Computed values

- HgIn₂GaSnP₅ (C2): r2SCAN+rVV10 magnetic moment 0.0 μB/atom
- Zn2SiO4 (Pbca): hybrid DFT (HSE06) magnetic moment 0.0 μB/atom
- La₂TiRuO₆ (P2₁/c): DFT (r2SCAN) magnetic moment 0.0 μB/atom
- RuNb38O39 (Pmmm): DFT (r2SCAN) magnetic moment 0.0 μB/atom
- B2 LuPd: r2SCAN+rVV10 magnetic moment 0.0 μB/atom
- PbZr₂O₆ (Pbca): DFT (r2SCAN) magnetic moment 0.0 μB/atom
- NiPt₂Ag (R3̄m): DFT (r2SCAN) magnetic moment 0.0 μB/atom
- Ga₃AlO₆ (P2/c): hybrid DFT (HSE06) magnetic moment 0.0 μB/atom
- Rb2Zr2Nb5O10 (I4/mmm): DFT (r2SCAN) magnetic moment 0.0 μB/atom
- Ac₂MgHfTe₆ (P2₁/c): r2SCAN+rVV10 magnetic moment 0.0 μB/atom
- Sc₄Hf₂N₅ (C2/m): DFT (r2SCAN) magnetic moment 0.0 μB/atom
- EuTiW₁₇S₃₅ (P3m1): r2SCAN+rVV10 (remark: the magnetic order is undecided) magnetic moment 0.1 μB/atom
- BaY₂Te₄ (Pnma): r2SCAN+rVV10 magnetic moment 0.0 μB/atom
- Sb₈Se₉S₃ (P1̄): HSE06+D3 magnetic moment 0.0 μB/atom
- V₂TeO₇ (P2₁2₁2): DFT (r2SCAN) magnetic moment 0.0 μB/atom
- Cs₂SeS₄ (C2): HSE06+D3 magnetic moment 0.0 μB/atom